Ba3Ga4O9 (P-1); DFT-r2SCAN; ρ: 5.17 g/cm3; energy above the convex hull of competing phases: -19 meV per atom; E_coh: 5.22 eV/atom
MnSeTe4Zn4 (I-4); r2SCAN+rVV10; ρ: 5.48 g/cm3; energy above the convex hull of competing phases: 38 meV per atom; E_coh: 2.87 eV/atom
Cd2S3Zn (Cc); r2SCAN+rVV10; ρ: 4.66 g/cm3; energy above the convex hull of competing phases: 8 meV per atom; E_coh: 3.10 eV/atom
chalcopyrite magnesium germanium phosphide; r2SCAN+rVV10; ρ: 3.01 g/cm3; energy above the convex hull of competing phases: 11 meV per atom; E_coh: 3.63 eV/atom [expt.: MgGeP2 (sphalerite, F-43m): density = 2.92 g/cm³ (298 K, X-ray)]
Fe9Mn3Rh (P1); DFT-r2SCAN; ρ: 7.90 g/cm3; energy above the convex hull of competing phases: 154 meV per atom; E_coh: 4.34 eV/atom; DOS(EF): 0.67 per eV per atom
Fe2Ga3 (P-3m1); revTPSS; ρ: 7.54 g/cm3; DOS(EF): 0.41 per eV per atom
Cd4MnTe5 (I-4); r2SCAN+rVV10; ρ: 5.60 g/cm3; energy above the convex hull of competing phases: 7 meV per atom; E_coh: 2.65 eV/atom
CaRuSi2 (P2_1/m); DFT-r2SCAN; ρ: 4.54 g/cm3; energy above the convex hull of competing phases: -21 meV per atom; E_coh: 5.12 eV/atom; DOS(EF): 0.37 per eV per atom
Mg12Sr (I4/mmm); DFT-r2SCAN; ρ: 1.95 g/cm3; energy above the convex hull of competing phases: 6 meV per atom; E_coh: 1.75 eV/atom; DOS(EF): 0.34 per eV per atom
kappa-BHf9W4; DFT-r2SCAN; ρ: 14.52 g/cm3; energy above the convex hull of competing phases: 10 meV per atom; E_coh: 7.03 eV/atom; DOS(EF): 0.53 per eV per atom
Cu2HgSe2SiTe2 (C2); DFT-r2SCAN; ρ: 6.34 g/cm3; energy above the convex hull of competing phases: 35 meV per atom; E_coh: 3.05 eV/atom
Mn8Al19 (Cm), no spin; DFT-r2SCAN; ρ: 4.23 g/cm3; E_coh: 3.55 eV/atom; DOS(EF): 0.633 per eV per atom
Hf3N4Ta (Pm-3m); DFT-r2SCAN; ρ: 14.15 g/cm3; energy above the convex hull of competing phases: 130 meV per atom; E_coh: 7.42 eV/atom; DOS(EF): 0.33 per eV per atom
WO2F2 (Pmc21); r2SCAN+rVV10; ρ: 4.39 g/cm3; energy above the convex hull of competing phases: 60 meV per atom; E_coh: 5.75 eV/atom
Ge3Sc4 (I-43d); DFT-r2SCAN; ρ: 4.70 g/cm3; energy above the convex hull of competing phases: -4 meV per atom; E_coh: 4.89 eV/atom; DOS(EF): 0.11 per eV per atom
IrLiO3 (Pmma); DFT-r2SCAN; ρ: 7.97 g/cm3; E_coh: 4.69 eV/atom; DOS(EF): 0.291 per eV per atom